DFT results

Task: estimate the HSE06 with spin–orbit coupling result for conduction electrons in IrS2 (iridium disulfide) (space group Pnma, no. 62).
Answer: Seebeck coefficient at 900 K and a carrier concentration of 1e+18 cm⁻³ -435 μV/K, Seebeck coefficient at 900 K and a carrier concentration of 1e+19 cm⁻³ -525 μV/K, Seebeck coefficient at 900 K and a carrier concentration of 1e+20 cm⁻³ -336 μV/K and Seebeck coefficient at 900 K and a carrier concentration of 1e+21 cm⁻³ -167 μV/K